DFT results

| Compound | Space group | System | Theory | Metastable transition level above valence band (0/-1) [eV] |
|---|---|---|---|---|
| monoclinic HfO2 | P21/c | Ca on Hf's site next to F on O's site | r2SCAN | 0.04 |